Crystal, Symmetry, Theory, Result
AgBiSbS4, Imma, r²SCAN+rVV10, partial DOS of Ag 4d states at E_F per eV and Ag atom 0.17; partial DOS of Bi 6s states at E_F per eV and Bi atom 0.014; partial DOS of Bi 6p states at E_F per eV and Bi atom 0.032; partial DOS of Sb 5s states at E_F per eV and Sb atom 0.59; partial DOS of Sb 5p states at E_F per eV and Sb atom 0.023; partial DOS of S 3p states at E_F per eV and S atom 0.48
Sb4Se3, R-3m, r²SCAN+rVV10, partial DOS of Sb 5s states at E_F per eV and Sb atom 0.002; partial DOS of Sb 5p states at E_F per eV and Sb atom 0.024; partial DOS of Se 4p states at E_F per eV and Se atom 0.010
Sc6RuSn2, P-62m, r²SCAN, partial DOS of Sc 3d states at E_F per eV and Sc atom 0.51; partial DOS of Ru 4d states at E_F per eV and Ru atom 0.15; partial DOS of Sn 5s states at E_F per eV and Sn atom 0.009; partial DOS of Sn 5p states at E_F per eV and Sn atom 0.20
Y3Te4, I4/mmm, r²SCAN+rVV10, partial DOS of Y 4d states at E_F per eV and Y atom 0.56; partial DOS of Te 5s states at E_F per eV and Te atom 0.002; partial DOS of Te 5p states at E_F per eV and Te atom 0.056